First-principles data

With r2SCAN meta-GGA, we obtain for KCo2In9 intermetallic [#191] a calculated E_gap of 0.00 eV.
Calculations on the barium lead hafnium oxide Ba2PbHf3O9 [#123] with PBE0@PBE yield a calculated E_gap of 5.52 eV.
With PET-MAD-S 1.6 (machine-learned potential), we obtain for the bismuth aluminum oxide BiAlO3 [#160] (at 7.5 GPa) a V/N of 10.6 Å^3/atom.
With MACE-MPA-0 (machine-learned potential), we obtain for HfZrGe2O8 [#115] a bulk modulus B of 167 GPa.
With CHGNet 0.3.0 (machine-learned potential), we obtain for Hf4CN3 [#12] (+3% biaxial strain in the (001) plane) an energy difference ΔE with respect to the unstrained lattice of 18.13 meV/atom and a mean in-plane stress (negative in compression) of 8.424 GPa.
With HSE06@PBE, we obtain for Ge2Si3 [C2/m] (-1% biaxial strain in the (001) plane) a calculated smallest direct gap of 1.440 eV.
Calculations on the chromium titanium zirconium nitride CrTi3ZrN5 [#107] (-1.6% biaxial strain in the (001) plane) with GGA-PBEsol yield a DOS near EF (about ±0.2 eV) of 0.355 states/eV per atom, a near-EF spin polarization of -13.11 %, a maximum local spin moment of 1.918 μB, an energy difference ΔE with respect to the unstrained lattice of 10.58 meV/atom and a mean in-plane stress (negative in compression) of -11.33 GPa.
Calculations on NaNdS2 [R-3m] (+1% biaxial strain in the (0001) plane) with r2SCAN+D3(BJ)-ATM yield a maximum local spin moment of 3.003 μB, an energy difference ΔE with respect to the unstrained lattice of 1.628 meV/atom and a mean in-plane stress (negative in compression) of 1.085 GPa.
Calculations on YAlO3 [R-3c] (+1.5% uniaxial strain along [0001]) with PET-OMat-S (machine-learned potential) yield an energy difference ΔE with respect to the unstrained lattice of 2.300 meV/atom and a uniaxial normal stress (compression negative) of 4.655 GPa.
Calculations on the palladium oxide PdO2 [#141] (-1.5% uniaxial strain along [001]) with CHGNet 0.3.0 (machine-learned potential) yield a V/N of 13.0 Å^3/atom.
Calculations on Al8P7Sb [#8] with PBE+D3(BJ) (remark: doubtful) yield a conduction-band effective mass of 0.34 m_e.
With GGA-PBE, we obtain for the barium zirconium vanadium sulfide Ba2ZrVS6 [#164] (+1.5% biaxial strain in the (11-20) plane) a calculated E_gap of 0.00 eV.
With GGA-PBEsol, we obtain for the hafnium zirconium titanium oxide HfZr2TiO8 [#25] a ΔHf of -3.37 eV/atom.
Calculations on the lithium aluminum telluride LiAlTe2 [#122] with GGA-PBE yield a hole effective mass mh* harmonically averaged over directions of 0.417 m_e.
With r2SCAN meta-GGA, we obtain for SrTl [Pm-3m] (+2.4% biaxial strain in the (001) plane) (remark: doubtful) an energy difference ΔE with respect to the unstrained lattice of 6.843 meV/atom.
With RPBE+D3, we obtain for the lithium bismuth oxide LiBiO3 [#167] a V/N of 12.4 Å^3/atom.
With GGA-PBE, we obtain for the hafnium molybdenum niobium nitride Hf2MoNb2N5 [#107] a density of 10.62 g/cc, a mean nearest-neighbor separation of 2.190 Å, an a-axis length of 3.137 Å, a lattice constant c of 22.52 Å and a ⟨d⟩ from the Mo site to its 6 NNs of 2.241 Å.
With PET-MAD-S 1.6 (machine-learned potential), we obtain for the tantalum titanium carbide Ta5TiC6 [#12] a ΔHf of -0.81 eV/atom.
With PET-OMat-S (machine-learned potential), we obtain for the magnesium zinc oxide Mg5ZnO6 [#10] (+1.5% shear strain between [001] and [100]) an energy difference ΔE with respect to the unstrained lattice of 0.644 meV/atom and a τ of 1.399 GPa.
Calculations on RbMgScN2 [P-4m2] with GW (G₀W₀@PBE) yield a calculated E_gap of 2.21 eV.
Calculations on Ag2CuSn intermetallic [#31] (-3.6% biaxial strain in the (001) plane) with GGA-PBE yield a DOS near EF (about ±0.2 eV) of 0.265 states/eV per atom, an energy difference ΔE with respect to the unstrained lattice of 12.89 meV/atom and a mean in-plane stress (negative in compression) of -2.888 GPa.
With PBE+U, we obtain for FeNi5O8 [R-3m] an a-axis length of 5.876 Å and a lattice constant c of 14.62 Å.
Calculations on In4Sb3As [#215] with PET-MAD-S 1.6 (machine-learned potential) yield a ΔHf of -0.26 eV/atom.
With GGA-PBEsol, we obtain for MgGeN2 [#166] a bulk modulus B of 198 GPa.